First-principles data

| Crystal | Space group | Case | Functional | Remark | Result | measured |
|---|---|---|---|---|---|---|
| Al2AsSb | R3m, #160 | ε_[0001] = -1.5%, uniaxial | MACE-MPA-0 (machine-learned potential) | - | lowest q = 0 optical phonon frequency ν_opt (minus sign if imaginary) 58.72 cm⁻¹ | - |
| layered α-LiAlO2 | - | - | WC | - | lowest q = 0 optical phonon frequency ν_opt (minus sign if imaginary) 268.9 cm⁻¹ | - |
| P-Cu2WS4 | - | biaxially strained by -1.5% in the (001) plane | PBE+D3(BJ) | - | lowest q = 0 optical phonon frequency ν_opt (minus sign if imaginary) 89.59 cm⁻¹; average ε∞ 6.540 | - |
| GaAl2BN4 | P3m1, #156 | - | PET-OMAD-S (machine-learned potential) | - | lowest q = 0 optical phonon frequency ν_opt (minus sign if imaginary) 128.1 cm⁻¹ | - |
| EuAlGe | P-6m2, #187 | - | r2SCAN meta-GGA | - | lowest q = 0 optical phonon frequency ν_opt (minus sign if imaginary) 64.58 cm⁻¹ | - |
| Pb2ZrHfO6 | P4mm | - | SevenNet-l3i5 (machine-learned potential) | - | lowest q = 0 optical phonon frequency ν_opt (minus sign if imaginary) -48.01 cm⁻¹ | - |
| Li2MgZrO4 | I-4m2 | - | rigid-ion Morse (force field) | - | lowest q = 0 optical phonon frequency ν_opt (minus sign if imaginary) -154.7 cm⁻¹ | - |
| Cs2AgInCl6 double perovskite | Fm-3m | - | MACE-MPA-0 (machine-learned potential) | - | lowest q = 0 optical phonon frequency ν_opt (minus sign if imaginary) 21.58 cm⁻¹ | - |
| Hg2MgSeTe2 | Imm2, #44 | - | PET-OMat-S (machine-learned potential) | - | lowest q = 0 optical phonon frequency ν_opt (minus sign if imaginary) 19.34 cm⁻¹ | - |
| Mg2ZnO3 | P-3m1, #164 | biaxially strained by +1% in the (0001) plane | PET-OMat-S (machine-learned potential) | - | lowest q = 0 optical phonon frequency ν_opt (minus sign if imaginary) 127.3 cm⁻¹ | - |
| CaF2-type CoSi2 | - | - | DFT (PBE) | - | lowest q = 0 optical phonon frequency ν_opt (minus sign if imaginary) 324.6 cm⁻¹ | - |
| GaP | - | biaxially strained by -2% in the (001) plane | GFN1-xTB (tight binding) | - | lowest q = 0 optical phonon frequency ν_opt (minus sign if imaginary) 311.0 cm⁻¹ | - |
| SnMoS4 | P-6m2, #187 | ε_[0001] = +1.5%, uniaxial | DFT-LDA | - | lowest q = 0 optical phonon frequency ν_opt (minus sign if imaginary) 30.12 cm⁻¹ | - |
| TiWO5 | Pmn21 | - | CHGNet 0.3.0 (machine-learned potential) | - | lowest q = 0 optical phonon frequency ν_opt (minus sign if imaginary) 19.34 cm⁻¹ | - |
| c-HfO2 | - | - | DFT (PBE) | - | lowest q = 0 optical phonon frequency ν_opt (minus sign if imaginary) 231.9 cm⁻¹ | - |
| In2GaAs3 | Imm2 | on the lattice of In2GaP3 | r2SCAN meta-GGA | - | lowest q = 0 optical phonon frequency ν_opt (minus sign if imaginary) 44.29 cm⁻¹ | - |
| HfSSe | P21/m, #11 | ε_[001] = -0.8%, uniaxial | r2SCAN+rVV10 | - | lowest q = 0 optical phonon frequency ν_opt (minus sign if imaginary) 59.99 cm⁻¹ | - |
| ZrSiO4 | I41/amd | -4.5% uniaxial strain along [110] | r2SCAN meta-GGA | - | lowest q = 0 optical phonon frequency ν_opt (minus sign if imaginary) 126.0 cm⁻¹; average ε∞ 3.890; directionally averaged long-wavelength refractive index 1.972 | unstrained ZrSiO4 (zircon, I41/amd): electronic permittivity 3.84 (above 10^12 Hz), refractive index 1.926 (at 589 nm, natural mineral) |
| Fe2PtNi | Cmmm | - | DFT (PBE) | - | lowest q = 0 optical phonon frequency ν_opt (minus sign if imaginary) 110.2 cm⁻¹ | - |
| NaLiCl2 | Amm2, #38 | - | PET-OMAD-S (machine-learned potential) | - | lowest q = 0 optical phonon frequency ν_opt (minus sign if imaginary) 39.09 cm⁻¹ | - |
| Li2TaNbO6 | Pmm2 | - | MACE-MPA-0 (machine-learned potential) | - | lowest q = 0 optical phonon frequency ν_opt (minus sign if imaginary) 73.57 cm⁻¹ | - |
| CuPt-ordered GaAlAs2 | R3m | at 1.5 GPa | DFT (PBE) | - | lowest q = 0 optical phonon frequency ν_opt (minus sign if imaginary) 64.09 cm⁻¹ | - |
| Ag4PdNiSn2 | P-4m2 | - | PET-OMat-S (machine-learned potential) | doubtful: it relaxed to a cell whose proportions differ from the given one's by over 8% | lowest q = 0 optical phonon frequency ν_opt (minus sign if imaginary) 39.57 cm⁻¹ | - |
| LiMg7 | P-6m2, #187 | - | CHGNet 0.3.0 (machine-learned potential) | - | lowest q = 0 optical phonon frequency ν_opt (minus sign if imaginary) 67.54 cm⁻¹ | - |